Simulation summary

## Nb2NPO in No. 10
DFT (PBEsol) results
mean density of states in a window of roughly ±0.2 eV centred on E_F: 0.519 states/eV per atom

## Te2MoO9 in P-3m1
AM05 results
remark: doubtful: it includes the strain energy of another functional's geometry
ΔE_f: -1.00 eV/atom

## NbHfSi2C4 in No. 156, +1.5% uniaxial deformation along [0001], cell otherwise fixed
DFT (PBEsol) results
mean density of states in a window of roughly ±0.4 eV centred on E_F: 0.269 states/eV per atom
strain energy: 2.219 meV atom⁻¹
uniaxial stress σ (positive in tension): 4.497 GPa

## NbZr2N3 in No. 164, biaxially strained by -2% in the (0001) plane
DFT (PBEsol) results
lattice parameter along the a axis: 3.120 Å
c-axis lattice parameter: 7.905 Å
crystal density: 7.911 g/cm³
avg. NN distance r_NN: 2.223 Å
minimum distance from Nb to its nearest neighbors: 2.199 Å
maximum first-shell bond length around niobium: 2.199 Å